DFT results

| Crystal | Symmetry | System | Theory | Remark | Quadrupole coupling eQVzz/h of ¹⁴N [MHz] | Field-gradient asymmetry η |
|---|---|---|---|---|---|---|
| wurtzite AlN | P63mc | Si dopant on a N site, charge +1, spin 1, about Cs symmetry, nucleus: N with 4 Al at 1.86 to 1.89 Å, 3.05 Å from the atom with the most spin | HSE06 | the sign means little, as η is near 1 | 0.44 | 0.90 |